Simulation summary

| Crystal | Space group | System | Method | Cell parameter a [Å] | Lattice parameter c [Å] | Mean dopant–nearest-neighbour distance [Å] | Relative change in volume per atom [%] |
|---|---|---|---|---|---|---|---|
| Sc5P4O | I4 | La substituting for Sc (13-fold site), 1 in 15 | r²SCAN | 8.342 | 5.260 | 2.490 | 4.238 |